Simulation summary

| crystal | functional | n-type dopability limit E<sub>C</sub> − E<sub>F</sub> (E<sub>C</sub> from one-shot GW) [eV] |
|---|---|---|
| layered perovskite Sr<sub>2</sub>TiO<sub>4</sub> | r2SCAN for the defects, against the other code's G0W0 band edges | -1.23 |